Calculated properties

We ran r²SCAN+U on monoclinic Cu2TlF4 (space group C2/c, No. 15) and found that its thallium 6s occupation number per atom is 1.9, its normalized first moment of the occupied Tl 6s projected density of states about the VBM is -3.72 eV, its thallium 6p occupation number per atom is 0.5, its normalized first moment of the occupied Tl 6p projected density of states about the VBM is -5.12 eV, its copper 3d occupation number per atom is 9.5 and its normalized first moment of the occupied Cu 3d projected density of states about the VBM is -3.00 eV. When monoclinic ScCuTlBr6 (space group C2, No. 5) is calculated with r²SCAN+U+rVV10, the shortest Cu–Br bond length is 2.44 Å, the shortest Sc–Br bond length is 2.57 Å and the shortest Tl–Br bond length is 3.20 Å. When trigonal Sc2Se (space group P-3m1, No. 164) is calculated with r2SCAN, the principal EFG component Vzz at the Sc site is -1.09 ×10²¹ V/m², the Sc quadrupolar asymmetry parameter ηQ is 0.00, the abs(CQ) for Sc is 5.78 MHz, the max. NQR freq. (Sc) is 1.24 MHz, the principal EFG component Vzz at the Se site is 3.64 ×10²¹ V/m² and the Se quadrupolar asymmetry parameter ηQ is 0.00. We ran r²SCAN+rVV10 on monoclinic C8H12N2O8Zn (space group P21/c, No. 14) and found that its principal EFG component Vzz at the N site is -8.22 ×10²¹ V/m², its N quadrupolar asymmetry parameter ηQ is 0.45, its abs(CQ) for N is 4.06 MHz, its max. NQR freq. (N) is 3.51 MHz, its principal EFG component Vzz at the Zn site is 0.60 ×10²¹ V/m² and its Zn quadrupolar asymmetry parameter ηQ is 0.61. We ran r2SCAN on orthorhombic CuZr4N2 (space group Cmcm, No. 63) and found that its E_f is -1.24 eV per atom. We ran r2SCAN on tetragonal TlPd2Li (space group I4/mmm, No. 139) and found that its ρλ along the worst axis is 17.4 ×10⁻¹⁶ Ω m². When FeCo2Pt (space group I-4m2) is calculated with r2SCAN, the computed energy gap including spin-orbit interaction is 0.00 eV. When tetragonal Ru5CoV4 (space group P4/mmm, No. 123) is calculated with r2SCAN, the plasma frequency is 4.14 eV, the √⟨v_F²⟩ is 3.44 ×10⁵ m/s, the electrical resistivity times electron MFP is 10.8 ×10⁻¹⁶ Ω m², the smallest principal plasma frequency is 2.96 eV, the maximum plasma energy ħω_p is 4.61 eV and the resistivity scaling figure of merit ρλ for the best axis is 8.59 ×10⁻¹⁶ Ω m².